First-principles data

Within PET-OMAD-S (machine-learned potential), Co3NiGe4 (space group R3, #146) (under biaxial strain of -1.6% in the (0001) plane) is found to have a volume of 11.8 Å³ per atom.